Computed values

With DD-RSH-CAM with spin-orbit coupling, we obtain for demicheleite-(I) (bismuth sulfoiodide) a calculated band gap of 1.90 eV. Measurements on it find an optical gap of 1.64 eV (optical absorption).